Computed values

r²SCAN+rVV10 predicts that In_4 on clean rutile TiO2(110) (lowest-energy flat-lying configuration) (remark: depends on the slab's thickness) has a d_min(In-In) in the cluster of 3.16 angstrom, a shortest distance to a surface O atom of 2.29 angstrom, a cluster charge by Bader (QTAIM) partitioning of 2.99 e, a sum of the Hirshfeld spin moments of the cluster atoms of 0.0 μB and a cluster–support adhesion energy, E_adh (gas-phase cluster fixed in the adsorbed geometry as reference, positive for binding) of 6.61 eV.
PBEsol gives cluster of 4 In atoms on Rh(111) (lowest in energy among the heaped or upright isomers) a d_min(In-In) in the cluster of 3.02 angstrom, a shortest distance to a surface Rh atom of 2.59 angstrom, a cluster charge by Bader (QTAIM) partitioning of 1.18 e, a sum of the Hirshfeld spin moments of the cluster atoms of 0.0 μB and a cluster–support adhesion energy, E_adh (gas-phase cluster fixed in the adsorbed geometry as reference, positive for binding) of 8.89 eV.